Simulation summary

We ran r²SCAN on S on Si's site with added H near the interface of Si4O5N2 on Si(001) (2.9 Å into the Si from interface 1) (remark: one site in one model; not checked against measurements) and found that its binding energy (positive if bound) relative to interstitial H 5.5 Å into the Si (Fermi level at the VBM of Si) is 1.51 eV, its binding energy (positive if bound) relative to interstitial H 5.5 Å into the Si (Fermi level at mid-gap of Si) is 1.89 eV and its binding energy (positive if bound) relative to interstitial H 5.5 Å into the Si (Fermi level at the CBM of Si) is 1.85 eV.